amorphous In-Ga-Zn oxide (In:Ga:Zn = 3:1:2), O atom (bonded to 3 In; 3.93 Å from the defect) at interstitial H (charge -1; as H on metal; nearest metals Zn at 1.7 Å, In at 1.9 Å, In at 2.2 Å, In at 2.8 Å and In at 3.2 Å) by HSE06 on r2SCAN geometries (remark: such values missed their lab check; a learned potential made the glass; usually not the lowest form at this charge) => ¹⁷O quadrupole coupling C_Q (eQV_zz/h) 4.64 MHz
interstitial H in the near-interface region of the Al2O3/In-terminated InAs(001) system, 2.1 Å into the InAs from interface 2, the lower cation-terminated (001) face of InAs against Al2O3, bonded to 1 As at charge +1, bonded to 1 In at charge -1 by HISS (remark: one site in one model; a metastable level in HSE06; includes a wider rearrangement of the stack; not converged with the cell's size; a charge may be bound only by the small cell; the same calculation in HSE06 missed its lab check) => ε(0/-1) − E_VBM, InAs 0.39 eV
zinc-blende InP (space group F-43m), K on In's site, charge -2, K relaxed off the site, no free-carrier scattering by r2SCAN + T-matrix and Boltzmann transport (remark: this method missed its lab check on dopants that give free carriers; the defect's scattering is probably a little low) => defect concentration giving ΔκL/κL,0 = −10% at 300 K 5.4e+17 per cm³, defect concentration giving ΔκL/κL,0 = −50% at 300 K 1.2e+19 per cm³
HCOOH(ads) → HCOO(ads) + H(ads) on the Pt(111) surface by r2SCAN+rVV10//rev-vdW-DF2 (remark: the same calculation in rev-vdW-DF2 missed its lab check) => activation barrier relative to the adsorbed reactant 0.50 eV, energy of the activated complex relative to the reactant in the gas phase -0.32 eV
InGaZnO4 (space group P2/m), (Al_Ga–V_Zn) defect complex, with its cations ordered, net spin 0 μB at charge 0 and 1 μB at charge -1, in a metastable form at charge 0 by r²SCAN (remark: one charge is never the lowest (negative U); may be a broken-symmetry spin state; such barriers missed their lab check, and real ones can be far lower) => classical barrier to electron trapping by the defect in charge state 0, from configuration-coordinate curves 1.26 eV
SiCHCH2* → CH2CH* + Si* step on a θ-CuAl2(101) slab with mixed Al/Cu termination by rev-vdW-DF2 => dTS(C-Si), breaking bond 2.59 Å, rigid-slab imaginary frequency at the first-order saddle point, given as a positive number 154 cm-1, total net Bader charge of the adsorbed species in the TS geometry -2.42 e, E_ZPE(TS) − E_ZPE(IS) -0.05 eV
a Si dangling bond (backed by three O) with added F near the interface of nitrided SiO2 on Si(110), 6.1 Å into the amorphous SiO2 from interface 1 by HISS (remark: one site in one model; shallow levels aren't counted; a lower structure may be missing) => stable charge state throughout the Si band gap 0.00 e
the gas-phase dissociation CoCp(chd)⁺ → Co(chd)⁺ + Cp, chd: 1,3-cyclohexadiene by ωB97M-V//ωB97X-D3(BJ) (remark: not checked against measurements; the double hybrid and the other functionals disagree) => D(0 K) 3.48 eV